compound & space group & method & result \\
\hline
MgAg5Au6 & Cmmm & r2SCAN & energy of formation -0.17 eV per atom \\
Sr2LaAl9 & R-3m & r2SCAN & states at the Fermi level 0.44 per eV per atom \\